Computed values

crystal & space group & system & method & remark & result \\
\hline
fluorite CaF$_2$ & - & $\mathrm{V_{F}}$-mediated $\mathrm{Cl_{F}}$ diffusion, path: the lowest for long-range travel, charge +1 & HSE06 hybrid DFT & not checked against measurements & migration barrier 0.44 eV; migration volume (positive if pressure raises the barrier) 4.1 Å³; slope of the migration barrier with tensile biaxial strain in the (001) plane (minimum over orientations) -49 meV/%; slope of the migration barrier with tensile biaxial strain in the (001) plane (maximum over orientations) -3 meV/%; slope of the migration barrier with tensile strain under uniaxial stress along [110] (minimum over orientations) -54 meV/%; slope of the migration barrier with tensile strain under uniaxial stress along [110] (maximum over orientations) 29 meV/% \\
Nb & #229 & $\mathrm{V_{Nb}}$-mediated $\mathrm{Cu_{Nb}}$ diffusion, path: the lowest for long-range travel & DFT (PBEsol) & an unconfirmed saddle & migration barrier 0.93 eV \\
tantalum carbide (TaC) & #225 & aluminum diffusion by exchange with a vacancy, on the C sublattice, in a pair with one C vacancy & HSE06 on r2SCAN geometries & not checked against measurements; a hybrid on so coarse a k-mesh is unreliable in a metal; activation energies built on it missed their lab check & migration barrier (in all three dimensions) 2.23 eV \\
diffusion of the interstitial H along the Σ5 (310)[001] symmetric tilt grain boundary in CsCl-type NiAl & - & - & RPBE & not checked against measurements & migration barrier (along [001]) 0.23 eV; migration barrier (along [1-30]) 0.94 eV; migration barrier in the easiest direction minus the bulk's -0.26 eV; migration barrier in the easiest direction minus the bulk's, plus the segregation energy -0.96 eV \\
Al adatom on Al-terminated D023 Al3Zr(110) & - & unreconstructed, termination with the lowest surface energy & r2SCAN meta-GGA & this method missed its lab check on pure metals' adatoms; uses lower magnetic states in which it wasn't relaxed & migration barrier (along [-110]) 0.85 eV; activation energy of diffusion, formation plus migration (along [-110], stoichiometric crystal at 300 °C) 1.16 eV; migration barrier (across [-110]) 1.34 eV; activation energy of diffusion, formation plus migration (across [-110], stoichiometric crystal at 300 °C) 1.64 eV \\
magnesium oxide (MgO) & #225 & $\mathrm{Cu_{i}}$ migration, path: the lowest for long-range travel, charge +1 & DFT (PBEsol) & not checked against measurements & migration barrier 0.19 eV; migration volume (positive if pressure raises the barrier) 1.2 Å³; slope of the migration barrier with tensile biaxial strain in the (001) plane (minimum over orientations) -215 meV/%; slope of the migration barrier with tensile biaxial strain in the (001) plane (maximum over orientations) 84 meV/%; slope of the migration barrier with tensile strain under uniaxial stress along [110] (minimum over orientations) -152 meV/%; slope of the migration barrier with tensile strain under uniaxial stress along [110] (maximum over orientations) 39 meV/% \\
niobium carbide (NbC) & #225 & ruthenium diffusion by exchange with a vacancy, on the Nb sublattice, in a pair with one Nb vacancy & r2SCAN meta-GGA & not checked against measurements; activation energies built on it missed their lab check & migration barrier (in all three dimensions) 4.26 eV; top of the highest hop in which the guest moves (above the lowest guest-vacancy pair) 2.93 eV \\
HfO2 & Pca21 & Fe migration by the interstitial mechanism, path: the lowest for long-range travel along one line, charge +3 & HSE06 hybrid DFT & a change of spin could lower the barrier; not checked against measurements & migration barrier 3.38 eV \\
titanium nitride (TiN) & #225 & $\mathrm{Cu_{i}}$ migration & optB86b-vdW on r2SCAN geometries & not checked against measurements & migration barrier (in all three dimensions) 1.18 eV; solution energy at the highest saddle (against bulk Cu) 8.81 eV \\
titanium silicide (TiSi$_2$) & #70 & $\mathrm{Rh_{i}}$ migration, lattice parameters a < b < c & optB86b-vdW on r2SCAN geometries & not checked against measurements & migration barrier (in all three dimensions) 1.01 eV; solution energy at the highest saddle (against bulk Rh) 2.57 eV \\
Ti adatom on the Si/Ti-terminated (10-11) surface of Mn$_5$Si$_3$-type Ti$_5$Si$_3$ & - & unreconstructed, termination with the lowest surface energy & DFT (PBEsol) & the same calculation in r2SCAN missed its lab check on pure metals' adatoms; uses lower magnetic states in which it wasn't relaxed; the path runs obliquely to this direction & migration barrier (along [010]) 1.32 eV; activation energy of diffusion, formation plus migration (along [010], stoichiometric crystal at 300 °C) 1.48 eV; migration barrier (across [010]) 1.32 eV; activation energy of diffusion, formation plus migration (across [010], stoichiometric crystal at 300 °C) 1.48 eV \\
osmium vacancy on the Os/Si-terminated (110) face of OsSi in the CsCl structure & - & ideal truncation of the bulk crystal & RPBE & the same calculation in r2SCAN missed its lab check on pure metals' adatoms; this ideal face wouldn't be stable in equilibrium & migration barrier (along [001]) 1.95 eV; migration barrier (across [001]) 2.94 eV \\